compound; case; theory; shortest Ni–Sb bond length, q = +2 [Å]; shortest Ni–Sb bond length, q = +1 [Å]
indium monoantimonide; nickel interstitial (Ni_i); DD-RSH-CAM; 2.79; 2.70